Calculated properties

## Cs2PbCl2Br2 in I4/mmm, (100) surface, 5.6 Å film
HSE results
surface energy: 0.09 J/m²

## orthorhombic YTaN2O (0 1 0) surface in Pmc21, 10.9 Å thick film
SevenNet-0 (machine-learned potential) results
surface energy: 0.86 J/m²

## CoPS in Pmn21, (010) surface, 13.1 Å film
SCAN+rVV10 results
remark: doubtful: it includes the strain energy of another functional's geometry
surface energy: 1.90 J/m²

## trigonal TlCdSbBr6 (11-20) surface in P312, 10.7 Å thick film
HISS results
remark: doubtful: it includes the strain energy of another functional's geometry
surface energy: 0.08 J/m²